Simulation summary

formula, space group, theory, remark, bulk modulus K [GPa]
CrTiNbN3, I4mm, DFT-PBEsol, not the ground state, 288
cubic Mg2NiAg, #225, DFT (LDA), -, 97
tetragonal ordered Mg0.5Cd0.5Se, #115, DFT-HSE06, -, 50
tetragonal Nb5Mn4Co, #123, PET-OMat-S (machine-learned potential), -, 197